Q: What does TM give for Pd3Mn2(001) surface (No. 139) (film thickness 15.5 Å) (remark: not the ground state)?
A: The magnetic moment is 1.84 Bohr magnetons per atom.

Q: What does PBEsol give for Pt5Cr(010) surface (No. 65) (film thickness 17.5 Å)?
A: The magnetic moment is 0.40 Bohr magnetons per atom.

Task: estimate the r²SCAN result for V3Fe2 (P4/mmm) (remark: doubtful).
Answer: magnetic moment 0.29 Bohr magnetons per atom

Task: estimate the HSE06 result for Sn2IrEu(010) surface (No. 63) (film thickness 11.0 Å).
Answer: magnetic moment 1.76 Bohr magnetons per atom

Task: estimate the PBEsol result for Pt3Co(110) surface (No. 123) (film thickness 5.8 Å).
Answer: magnetic moment 0.71 Bohr magnetons per atom

Task: estimate the r2SCAN+rVV10 result for a two-dimensional structure of CoSb2F12 (No. 2) (1-layer).
Answer: magnetic moment 0.20 Bohr magnetons per atom

Task: estimate the HSE06 result for CuPtCo(100) surface (No. 107) (film thickness 4.0 Å).
Answer: magnetic moment 0.85 Bohr magnetons per atom

Q: What does HSE06 give for MnSbS2Cl(010) surface (No. 62) (film thickness 7.5 Å) (remark: not the ground state)?
A: The magnetic moment is 1.00 Bohr magnetons per atom.

Task: estimate the HSE06 result for a (100) surface slab of Fe4NbB2 (thickness ≈ 8 Å, indices referred to the ordered cell, Co substituted for the outermost Fe).
Answer: magnetic moment 1.22 Bohr magnetons per atom

Q: What does HSE06 give for RuFrF6 (No. 166)?
A: The magnetic moment is 0.38 Bohr magnetons per atom.

Task: estimate the HSE06 result for H2V2O5(100) surface (No. 12) (film thickness 17.9 Å).
Answer: magnetic moment 0.22 Bohr magnetons per atom

Task: estimate the r2SCAN+rVV10 result for K2NiCl5 (I4mm).
Answer: magnetic moment 0.12 Bohr magnetons per atom

Task: estimate the r²SCAN result for the (100) surface of CoNi3Al3 (Imm2) (5.3 Å film).
Answer: magnetic moment 0.30 Bohr magnetons per atom

Task: estimate the r²SCAN result for AlFe3Ge(10-11) surface (No. 166) (film thickness 12.6 Å).
Answer: magnetic moment 1.41 Bohr magnetons per atom

Task: estimate the HISS result for the (100) surface of KNa2CrO4 (I-42m) (11.5 Å film).
Answer: magnetic moment 0.12 Bohr magnetons per atom

Q: What does mBEEF give for the (10-10) surface of MgVN2 (R-3m) (4.2 Å film) (remark: doubtful)?
A: The magnetic moment is 0.35 Bohr magnetons per atom.